DFT results

Q: What does ωB97M-V/SMD//B3LYP-D4 give for the aqueous species Si(CH3)2(OH)–OSi(OH)3 (bond at the dash intact, prior to any attack)?
A: The Si-O Wiberg bond order (bond to the leaving group) is 0.69, the IAO atomic charge at the Si centre is 1.74 e, the q_IAO(leaving O) is -1.02 e, the energy of the highest occupied molecular orbital is -10.476 eV and the lowest unoccupied molecular orbital (LUMO) energy (state may be diffuse) is 0.601 eV.

Task: estimate the ωB97M-V/SMD//B3LYP-D4 result for the second transition state in the aqueous cleavage of the Si-O bond of Si(C2H5)(OH)2-OSiH3 (a cluster model of a low-k film or a silane's monolayer) by water (3 further explicit waters, in pure water, associative path; at this point: Si-O breaks and H transfer).
Answer: Si-O Wiberg bond order (bond to the leaving group) 0.39, IAO atomic charge at the Si centre 1.76 e and q_IAO(leaving O) -0.93 e